DFT results

Crystal  Case  Theory  Remark  Result
the aqueous cleavage of the Si-O bond of Si(OSiH3)F2-OSiH3 (a cluster model of SiO2) by HF2⁻  6 further explicit waters, etchant at 1 mol/L, associative path  PBE0-D3(BJ)/SMD//B3LYP-D4  this method missed its lab check; in ωB97M-V/SMD it lies below a neighboring minimum, so is no barrier from that side  ΔG(TS3, H transfer) vs. separated reactants at 25 °C 5.4 kJ/mol
wet-etch step in which aqueous F⁻ together with NH₄⁺ breaks the Si-N bond of Si(CH₂SiH₃)(OH)₂-NHSiH₃ (cluster model for SiCN)  3 further explicit waters, etchant at 1 mol/L, its parts already together, associative path  ωB97M-V/SMD//B3LYP-D4  this method missed its lab check; in ωB97M-V/SMD it lies below a neighboring minimum, so is no barrier from that side  ΔG(TS3, H transfer) vs. separated reactants at 25 °C 31.0 kJ/mol; ΔG(isolated reactants → Si–N cleavage TS4) at 25 °C 33.6 kJ/mol
scission by HF(aq) with HCl(aq) of the Si–N bond in the Si(NHSiH₃)(NH₂)₂-NH₂ cluster model of SiN_x  3 further explicit waters, etchant at 1 mol/L, its parts already together, associative path  ωB97M-V/C-PCM//B3LYP-D4  this method missed its lab check  relative free energy of TS3 (2 H transfers, 25 °C, isolated reactants = 0) -77.0 kJ/mol; Gibbs energy change from the separated reactants to the fifth intermediate (adduct) at 25 °C -92.5 kJ/mol; free energy ΔG at 25 °C of transition state 4 (formation of the Si-F bond) relative to the free reactants -68.6 kJ/mol; free energy of the sixth intermediate, an adduct, with respect to the isolated reactants at 25 °C -163.9 kJ/mol; ΔG(TS5, Si-N breaking) at 25 °C relative to separated reactants -132.5 kJ/mol; free energy of the product complex with respect to the isolated reactants at 25 °C -157.8 kJ/mol
cleavage of the Ge–O bond by H₃PO₄ in water for the Ge(OH)₃-OGe(OH)₃ cluster model of GeO₂  6 further explicit waters, etchant at 1 mol/L, associative path  PBE0-D3(BJ)/SMD//B3LYP-D4  this method missed its lab check; no saddle was found, so a constrained structure stands in for it  relative Gibbs energy of TS3 (Ge-O scission, 25 °C, separated reactants = 0) 28.8 kJ/mol
the aqueous oxidation of the Ge-Si bond of Ge(OH)3-SiH3 (a cluster model of SiGe) by peracetic acid with HF  3 further explicit waters, etchant at 1 mol/L, its parts already together, multistep oxidation  ωB97M-V/SMD//B3LYP-D4  this method missed its lab check; in ωB97M-V/SMD it lies below a neighboring minimum, so is no barrier from that side  ΔG(TS3, H transfer) vs. separated reactants at 25 °C 38.4 kJ/mol; G(TS6) − G(separated reactants), H transfer, 25 °C -22.2 kJ/mol
hydrolysis of SiF₃–OSi(OH)F₂ (a cluster mimicking SiO₂) at the Si–O bond promoted by H₃PO₄(aq)  3 further explicit waters, etchant at 1 mol/L, associative path  r2SCAN-D4/SMD//B3LYP-D4  this method missed its lab check; in ωB97M-V/SMD it lies below a neighboring minimum, so is no barrier from that side  ΔG(TS3, H transfer) vs. separated reactants at 25 °C 20.5 kJ/mol
neutral aqueous hydrolysis of Si(OH)F₂–GeH₃ (a cluster mimicking SiGe) at the Si–Ge bond  3 further explicit waters, in pure water, associative path  PBE0-D3(BJ)/SMD//B3LYP-D4  this method missed its lab check; in ωB97M-V/SMD it lies below a neighboring minimum, so is no barrier from that side  relative free energy of TS3 (2 H transfers, 25 °C, isolated reactants = 0) 42.6 kJ/mol
oxidation of the In–As bond in In(OH)₂(H₂O)-AsH₂ (a cluster model of InAs) by aqueous H₂O₂ in the presence of H₃O⁺  3 further explicit waters, etchant at 1 mol/L, its parts already together, multistep oxidation  LC-ωPBE-D3(BJ)/SMD//B3LYP-D4  this method missed its lab check; the vibrations don't confirm a saddle; includes the metal's uptake of water; the metal may hold too few waters  relative Gibbs energy of TS3 (In-As scission, 25 °C, separated reactants = 0) -312.9 kJ/mol